Crystal	Symmetry	Case	Method	Outer atoms move out from slab middle (F) [Å]
monoclinic ZrAsO4F	C2/m, no. 12	(110) slab, terminated by F over O	r²SCAN	0.47